Simulation summary

ordered In0.2Ga0.4Al0.4N (Imm2), neutral O interstitial defect (O_i), 30 atoms/cell
functional: HSE06 hybrid DFT
largest displacement of a host atom: 0.635 Å

strontium ruthenium rhodium oxide Sr2RuRhO6 (R-3), neutral H interstitial defect (H_i), 30 atoms/cell
functional: r2SCAN meta-GGA
largest displacement of a host atom: 0.383 Å

RbKSn2Bi2 (P3m1), neutral K interstitial, 24-atom cell
functional: r2SCAN meta-GGA
largest displacement of a host atom: 0.363 Å

Ag2Al5 (I4/mmm), neutral N interstitial, 35-atom cell
functional: r2SCAN meta-GGA
largest displacement of a host atom: 0.129 Å

ordered PbS0.25Se0.75 (Pmm2), neutral Se self-interstitial (Se_i), 32 atoms/cell
functional: r²SCAN+rVV10
largest displacement of a host atom: 3.460 Å

intermetallic YNi12 (I4/mmm), neutral H interstitial defect (H_i), 26 atoms/cell
functional: r2SCAN meta-GGA
largest displacement of a host atom: 0.051 Å

lithium calcium hafnium fluoride Li2CaHfF8 (I-4), neutral F vacancy (V_F) (next to 1 Li), 24 atoms/cell
functional: HSE06 hybrid DFT
largest displacement of a host atom: 0.098 Å

Nb14ZnSn (P4/mmm), neutral Nb vacancy (site 5 of 5), 32-atom cell
functional: r2SCAN meta-GGA
largest displacement of a host atom: 0.126 Å

intermetallic RuNiCu8Al2 (P3m1), neutral antisite Ru on the Cu sublattice (Ru_Cu) (site 8 of 8), 36 atoms/cell
functional: r2SCAN meta-GGA
largest displacement of a host atom: 0.186 Å

Ga3AlP3Sb (Pmm2), neutral P interstitial, 32-atom cell
functional: r2SCAN meta-GGA
largest displacement of a host atom: 0.693 Å

SrNi4SbAs2 (P4/mmm), neutral Sr interstitial, 32-atom cell
functional: r2SCAN meta-GGA
largest displacement of a host atom: 0.211 Å

Y2TaNbSi2 (P-4m2), neutral Y interstitial, 24-atom cell
functional: r2SCAN meta-GGA
largest displacement of a host atom: 0.341 Å

titanium gallium carbide Ti8GaC4 (I4/m), neutral O interstitial defect (O_i), 26 atoms/cell
functional: r2SCAN meta-GGA
largest displacement of a host atom: 0.421 Å

ordered Hf0.75Zr0.25O2 (I-42m), neutral O vacancy (V_O) (next to 1 Hf and 1 Zr), 24 atoms/cell
functional: r2SCAN meta-GGA
largest displacement of a host atom: 0.174 Å

Si4C (Imm2), neutral Cu interstitial defect (Cu_i), 30 atoms/cell
functional: r2SCAN meta-GGA
largest displacement of a host atom: 0.979 Å

ordered Zr0.75Hf0.25O2 (Pmm2), neutral O vacancy (V_O) (site 1 of 6), 24 atoms/cell
functional: GGA-PBEsol
largest displacement of a host atom: 0.094 Å